formula, symmetry, functional, result
hexagonal Mo3Ti9Si4B2, "P-62m, no. 189", r²SCAN, net spin moment 0.00 μB/atom
tetragonal potassium ferrate(V), "I-42m, no. 121", r2SCAN+rVV10, maximum magnetic moment on an individual atom 2.10 Bohr magnetons; magnetization 0.00 T; ferromagnetic stabilization energy relative to the lowest competing magnetic order -1 meV per magnetic atom